DFT results

the reaction Ru(CH2CHCH2)2(cod)(g) + 5/3 chd(g) → Ru(s) + 5/3 cyclo[CH2CH2CH2CH2CHCH](g) + 14/3 CH2CCH2(g), chd: 1,3-cyclohexadiene, cod: 1,5-cyclooctadiene / RPBE//rev-vdW-DF2 (remark: this method missed its lab check, putting depositions too far uphill) / ΔE_el for the reaction 3.42 eV / Gibbs reaction energy at 200 °C, all gases at 1 bar each -0.52 eV / Gibbs reaction energy at 300 °C, all gases at 1 bar each -1.25 eV / Gibbs reaction energy at 400 °C, all gases at 1 bar each -1.97 eV
gas-phase reaction MoOI3 → MoI3 + O / a collision-limit estimate on CCSD(T)//PBE0-D3(BJ) with Lindemann falloff (remark: not checked against measurements) / log k upper limit (base 10, k in s⁻¹) at 300 °C and 100 Pa N2 -37.8
dissociative electron ionisation of an isolated BF(NH2)2 molecule into B(NH2)2⁺, atomic fluorine and 2 outgoing electrons / r2SCAN-D4//ωB97X-D3(BJ) (remark: not checked against measurements) / E_th (thermochemical, 0 K) 12.98 eV
the reaction Al(CH3CH(CH2)CH3)F2* → Al(CH3CH(CH2)CH3)F* + F* on Al/Rh-terminated RhAl(110) / optB88-vdW//rev-vdW-DF2 (remark: this method puts whole depositions too far uphill) / reaction energy at infinite separation of the adsorbed species 0.66 eV
the aqueous cleavage of the Al-O bond of [Al(OH)3-OSi(OH)3]⁻ (a cluster model of a silicate of Al) by acid hydrolysis with H3O⁺, 3 further explicit waters, etchant at 1 mol/L, hydrolysis / ωB97M-V/SMD//B3LYP-D4 (remark: this method missed its lab check; the metal has fewer neighbors than in many solids, so may react far more easily than its film; the metal may hold too few waters; ωB97M-V's barriers on metals are below measured ones; forms with a further bridge, which can be much lower, were left out) / gas-phase electronic component of the free-energy barrier at 25 °C 73.1 kJ mol⁻¹ / continuum solvation term of the activation Gibbs energy ΔG‡ at 25 °C -28.4 kJ mol⁻¹ / ZPE part of the Gibbs barrier (25 °C) -3.0 kJ mol⁻¹ / thermal enthalpy contribution to the Gibbs free energy of activation at 25 °C -1.4 kJ mol⁻¹ / entropic barrier −TΔS‡ at 25 °C 2.8 kJ mol⁻¹
ZnO (P63mc) at a doping level of 1.2×10²¹ cm⁻³ (2.78% substitution of O by H), periodic array of neutral dopants, at the undoped r2SCAN lattice, site symmetry 3m, no spin-orbit coupling / HSE06 on r2SCAN geometries (remark: not checked against measurements; another form is close in energy, and other methods may prefer it) / E_F − E_C (rigid-band approximation, undoped host at the same electron concentration) 1.175 eV / Fermi-level density of states N(E_F) for the same number of electrons in rigid host bands 1.9e+21 per eV per cm³
ligand-exchange equilibrium [Hf(OH)2(H2O)6]²⁺ + C6H6O2 ⇌ [Hf(C6H5O2)(OH)(H2O)5]²⁺ + 2 H2O in water, ligand, in any protonation state: catecholate / ωB97M-V/SMD//B3LYP-D4 with no outer waters (remark: not checked against measurements, and ωB97M-V/SMD's mean absolute error on binding constants is 8.1 log units) / log_10 K (25 °C) 3.1 / standard free energy of reaction (ΔG°_r, 25 °C) -18.0 kJ mol⁻¹
hydrogenated amorphous silicon-carbon alloy (a-SiC:H) with 42 at.% H (model composition Si40C44H60), reaction Si-Si + NH3 → Si-NH2 + H-Si of one molecule with one Si-Si bond, at one 2.31 Å bond picked as typical, with the attacked Si bonded to 1 H, 2 C and 1 Si, and the leaving Si to 2 C and 2 Si at angles of 103°, 113° and 114° to the bond / r2SCAN+rVV10 (remark: this method missed its lab check on reaction energies; the glass is a bond-switching model) / ΔG_r (T = 25 °C, p_i = 1 bar for every gas) 1.41 eV / ΔG_r (T = 400 °C, p_i = 1 bar for every gas) 2.01 eV / ΔG_r (T = 900 °C, p_i = 1 bar for every gas) 2.75 eV
single Ir adatom at an A step (with a square microfacet) of Rh(111) / transition-state theory on RPBE with PBEsol's prefactor (remark: the same calculation in r2SCAN+rVV10 missed its lab check on barriers; the adatom is metastable, as it's lower once it enters or rearranges the surface; the prefactor is assumed, and may be tenfold off) / k_ex,down per path (T = 25 °C) 1.4e+09 s⁻¹ / k_ex,down per path (T = 100 °C) 6.2e+09 s⁻¹ / k_ex,down per path (T = 250 °C) 3.4e+10 s⁻¹ / k_ex,down per path (T = 400 °C) 8.6e+10 s⁻¹
clean Pt(111) surface, one impact of a neutral 14.3 eV Xe atom, incident at 45° from the normal, on a line that passes 1.17 Å from Pt at the top and 1.94 Å from Pt at the top, slab at 0 K, depths below the host's highest atom, negative above it / r2SCAN molecular dynamics (remark: one trajectory, not a mean) / instantaneous penetration depth of the projectile at 84.3 fs -1.72 Å / instantaneous penetration depth of the projectile at 92.6 fs -1.67 Å / instantaneous penetration depth of the projectile at 134.2 fs -2.08 Å / instantaneous penetration depth of the projectile at 173.5 fs -2.73 Å / instantaneous penetration depth of the projectile at 232 fs -3.75 Å / instantaneous penetration depth of the projectile at 271.1 fs -4.43 Å
niobium carbide (NbC) (Fm-3m), ruthenium diffusing by the vacancy mechanism, on C's site, paired with a vacancy of C / r²SCAN (remark: not checked against measurements) / vacancy–solute binding energy, positive for attraction 0.01 eV
germanium-doped Hf0.5Zr0.5O2 in the polar Pca2_1 phase, Ge on 6.25% of cation sites, (111) film at -2% biaxial strain, one quasi-random Hf15Zr15Ge2O64 cell, uniform polarization reversal with oxygen crossing the cation planes, through Pbcm / PBEsol (remark: not checked against measurements) / switching barrier E_b 132.5 meV per formula unit / total energy change on polarization reversal with the dopant configuration frozen -9.0 meV per formula unit / c-axis spontaneous polarization, half the polarization change on switching 73.7 μC/cm2
Si0.5Ge0.5(100)-(2×1), with one Cl on each dimer atom, etch step (*Si)SiCl3 + HCl(g) → *SiH + SiCl4(g) (HCl breaking the last Si-Si back bond; once the site has reacted with 2 HCl), 1.22 nm² cell / HSE06-D3(BJ)//r2SCAN+rVV10 with a ωB97M-V cluster correction (remark: r2SCAN+rVV10 missed its lab check on barriers; a higher saddle may lie on the way; a lower path may exist; includes the strain of a crowded layer; one random arrangement of the alloy) / activation barrier relative to the adsorbed state 2.18 eV / apparent activation barrier relative to the separated reactants 2.01 eV / reverse barrier height referenced to the adsorbed products 3.95 eV / highest overall barrier between any state and a later state, with the desorption step counted 2.18 eV
the reaction SiH2Br2* → SiHBr2* + H* on Si/Ti-terminated C54-TiSi2(131) (axes a < b < c) / harmonic transition-state theory on RPBE//rev-vdW-DF2 (remark: the barrier may be too low, as DFT didn't follow the whole path; it probably has a faster way to split) / log₁₀(k_−1/s⁻¹), reverse step, per site with θ = 1 for each reacting adsorbate, T = 300 °C 5.6 / log10 of the reaction probability per gas-surface collision at 300 °C -0.2
amorphous InGaZnO4 (cooled at 3 K/ps), O atom (bonded to 4 In; 3.59 Å from the defect) at an O vacancy holding two H (charge +2; as one H on metal and a hydroxyl; the missing O was bonded to 1 In, 1 Ga and 2 Zn; nearest metals Ga at 1.9 Å, Zn at 2.1 Å, Zn at 2.5 Å, In at 2.6 Å and Ga at 3.5 Å) / r²SCAN (remark: such values missed their lab check; a learned potential made the glass; includes a lasting rearrangement of the glass) / oxygen-17 quadrupolar coupling C_Q 1.67 MHz / asymmetry parameter of the nuclear quadrupole interaction 0.18
aqueous complexation reaction [Bi(H2O)8]³⁺ + NO3⁻ = [Bi(NO3)(H2O)7]²⁺ + H2O, ligand, in any protonation state: nitrate / ωB97M-V/SMD//B3LYP-D4 with 12 explicit outer waters (remark: this method missed its lab check; the method's mean absolute error on like measurements is 1.8 log units; a species often fell apart among outer waters) / log₁₀ K_bind (25 °C) 1.8 / standard free energy of reaction (ΔG°_r, 25 °C) -10.0 kJ mol⁻¹
splitting of Ir(CH2CHCH2)(CO)3* into co-products Ir(CO)3* and CH2CHCH2* on the (211) face of iridium / harmonic transition-state theory on rev-vdW-DF2 (remark: this method missed its lab check on barriers; it probably has a faster way to split) / log10 of the rate constant of the forward reaction in s⁻¹ at 200 °C 10.8 / log10 of the rate constant of the forward reaction in s⁻¹ at 300 °C 11.2 / log10 of the rate constant of the forward reaction in s⁻¹ at 400 °C 11.5 / log₁₀(k_−1/s⁻¹), reverse step, per site with θ = 1 for each reacting adsorbate, T = 300 °C -11.6 / log10 of the reaction probability per gas-surface collision at 300 °C 0.0
amorphous InGaZnO_x (In/Ga/Zn molar ratio 10/1/1), In atom (bonded to 5 O; 3.22 Å from the defect) at an O vacancy (charge 0; the missing O was bonded to 2 In and 1 Ga; nearest metals Ga at 1.8 Å, In at 2.1 Å, In at 2.6 Å, In at 3.1 Å and In at 3.2 Å) / LAK on r2SCAN geometries (remark: such values missed their lab check, which had only other elements; a learned potential made the glass; it may ionize in a larger cell) / ¹¹⁵In NMR quadrupolar coupling parameter C_Q -298 MHz
CuAu-ordered GaAlAs2 (P-4m2), phosphorus incorporated on the gallium sublattice (PGa), an ordered alloy / DD-RSH-CAM / q_max (stable charge states) 2 e / lowest stable charge state -1 e
(0001)-oriented β-Si3N4 with a mixed surface termination of F (6.0 per nm²) and NH (6.0 per nm²), etch step (*N)SiF3 + *Si-F → *N-*Si + SiF4(g), where the two that stay were already bonded before the step (SiF4 leaving, with a neighbour's F; once the site has reacted with 2 HF), 1.50 nm² cell / r2SCAN+rVV10 (remark: this method missed its lab check on desorption; the product is barely a minimum) / desorption energy of the product molecule 0.46 eV
the gas-phase reaction GeF4(OMe2) → GeF4 + Me2O / ωB97M-V//PBE0-D3(BJ) (remark: not checked against measurements) / bond dissociation energy at 298 K (as an enthalpy) 45.4 kJ mol⁻¹ / ΔG_r at 298 K and 1 bar 2 kJ mol⁻¹ / ΔG_r at 500 K and 1 bar -28 kJ mol⁻¹ / ΔG_r at 700 K and 1 bar -58 kJ mol⁻¹
dissociation of adsorbed TaBr into adsorbed Ta and Br on Si-terminated TaSi2(10-12) / r2SCAN+rVV10//rev-vdW-DF2 (remark: the same calculation in rev-vdW-DF2 missed its lab check) / forward activation barrier from the adsorbed reactant 1.53 eV
WH adsorbate on W(110) / rev-vdW-DF2 / Bader charge on the adsorbate (net) -0.35 e / adsorption-induced work function change at a coverage of one adsorbate per 1.14 nm² -0.40 eV / ω_max of the adsorbate (harmonic) 1366 cm-1
Ar–Pd pair (neutral atoms, isolated), lowest electronic state found, the interaction energy over the bare nuclei's repulsion / scalar-relativistic r2SCAN (remark: not checked against measurements) / φ(r = 2 Å) 0.000108 / φ(r = 2.2 Å) -2.42e-06 / φ(r = 2.4 Å) -3.78e-05